Simulation summary

Q: What does r2SCAN+rVV10 give for FrPt2S3 in R-3m?
A: The electron occupation of the 5d subshell per platinum atom is 8.6, the barycentre of the filled part of the Pt 5d band referenced to the valence band edge E_v is -2.62 eV, the electron occupation of the 3p subshell per sulfur atom is 4.5 and the barycentre of the filled part of the S 3p band referenced to the valence band edge E_v is -3.28 eV.

Task: estimate the r2SCAN result for MgInSn2 in P4/mmm.
Answer: electron occupation of the 5p subshell per tin atom 2.8 and normalized first moment of the occupied Sn 5p projected density of states about E_F -2.92 eV

Q: What does r2SCAN+U give for Ra2ScUO6 in Fm-3m?
A: The electron occupation of the 2p subshell per oxygen atom is 4.9 and the barycentre of the filled part of the O 2p band referenced to the valence band edge E_v is -2.72 eV.

Q: What does r2SCAN give for Ag2Zn2Ga in C2/c?
A: The electron occupation of the 4p subshell per gallium atom is 3.1 and the normalized first moment of the occupied Ga 4p projected density of states about E_F is -3.69 eV.

Q: What does r2SCAN give for CeMnGe in P4/nmm?
A: The electron occupation of the 4s subshell per germanium atom is 1.4, the normalized first moment of the occupied Ge 4s projected density of states about E_F is -8.93 eV, the electron occupation of the 4p subshell per germanium atom is 3.3 and the normalized first moment of the occupied Ge 4p projected density of states about E_F is -2.67 eV.

Q: What does r2SCAN+rVV10 give for (C3H6O)(Br2) in C2/c?
A: The electron occupation of the 4p subshell per bromine atom is 5.0 and the barycentre of the filled part of the Br 4p band referenced to the valence band edge E_v is -1.71 eV.

Q: What does r2SCAN+rVV10 give for Sn5GeSe6 in C2/m?
A: The electron occupation of the 4p subshell per selenium atom is 4.5 and the normalized first moment of the occupied Se 4p projected density of states about E_F is -3.70 eV.

Task: estimate the r2SCAN result for Sc3ZrNi in C2/m.
Answer: electron occupation of the 3d subshell per scandium atom 1.9, normalized first moment of the occupied Sc 3d projected density of states about E_F -1.38 eV, electron occupation of the 4d subshell per zirconium atom 3.3, normalized first moment of the occupied Zr 4d projected density of states about E_F -1.05 eV, electron occupation of the 3d subshell per nickel atom 8.9 and normalized first moment of the occupied Ni 3d projected density of states about E_F -2.16 eV

Q: What does r2SCAN give for ZnGaAl in I4mm?
A: The electron occupation of the 3p subshell per aluminum atom is 2.3 and the normalized first moment of the occupied Al 3p projected density of states about E_F is -4.68 eV.

Q: What does r2SCAN give for Hf3Co4Si4 in Immm?
A: The electron occupation of the 5d subshell per hafnium atom is 3.3, the normalized first moment of the occupied Hf 5d projected density of states about E_F is -3.00 eV, the electron occupation of the 3d subshell per cobalt atom is 7.9, the normalized first moment of the occupied Co 3d projected density of states about E_F is -2.03 eV, the electron occupation of the 3p subshell per silicon atom is 3.0 and the normalized first moment of the occupied Si 3p projected density of states about E_F is -3.85 eV.

Q: What does r2SCAN+rVV10 give for CuScTe2 in C2/m?
A: The electron occupation of the 3d subshell per copper atom is 9.8, the barycentre of the filled part of the Cu 3d band referenced to the valence band edge E_v is -2.95 eV, the electron occupation of the 3d subshell per scandium atom is 1.8, the barycentre of the filled part of the Sc 3d band referenced to the valence band edge E_v is -2.82 eV, the electron occupation of the 5s subshell per tellurium atom is 1.8 and the barycentre of the filled part of the Te 5s band referenced to the valence band edge E_v is -11.80 eV.

Q: What does r2SCAN give for La2Be2GeO7 in P-421m?
A: The electron occupation of the 5d subshell per lanthanum atom is 1.1, the barycentre of the filled part of the La 5d band referenced to the valence band edge E_v is -2.35 eV, the electron occupation of the 4f subshell per lanthanum atom is 0.2, the barycentre of the filled part of the La 4f band referenced to the valence band edge E_v is -1.52 eV, the electron occupation of the 4s subshell per germanium atom is 0.6 and the barycentre of the filled part of the Ge 4s band referenced to the valence band edge E_v is -7.32 eV.

Q: What does r2SCAN give for TbRuSi in Pnma?
A: The electron occupation of the 5d subshell per terbium atom is 2.2, the normalized first moment of the occupied Tb 5d projected density of states about E_F is -2.40 eV, the electron occupation of the 4d subshell per ruthenium atom is 7.5, the normalized first moment of the occupied Ru 4d projected density of states about E_F is -2.25 eV, the electron occupation of the 3p subshell per silicon atom is 2.7 and the normalized first moment of the occupied Si 3p projected density of states about E_F is -3.17 eV.

Q: What does r2SCAN give for Li3AgPu2S6 in C2/m?
A: The electron occupation of the 4d subshell per silver atom is 9.8, the barycentre of the filled part of the Ag 4d band referenced to the valence band edge E_v is -3.12 eV, the electron occupation of the 6d subshell per plutonium atom is 2.4, the electron occupation of the 5f subshell per plutonium atom is 5.1, the barycentre of the filled part of the Pu 5f band referenced to the valence band edge E_v is -1.50 eV and the electron occupation of the 3p subshell per sulfur atom is 4.7.

Q: What does r2SCAN+U give for CoPtCrO6 in C2/c?
A: The electron occupation of the 2p subshell per oxygen atom is 4.8 and the normalized first moment of the occupied O 2p projected density of states about E_F is -3.82 eV.

Q: What does r2SCAN give for Yb2W2C3 in C2/m?
A: The electron occupation of the 5d subshell per ytterbium atom is 1.9, the electron occupation of the 4f subshell per ytterbium atom is 13.5, the normalized first moment of the occupied Yb 4f projected density of states about E_F is -0.72 eV, the electron occupation of the 5d subshell per tungsten atom is 4.7, the normalized first moment of the occupied W 5d projected density of states about E_F is -3.57 eV and the electron occupation of the 2p subshell per carbon atom is 3.2.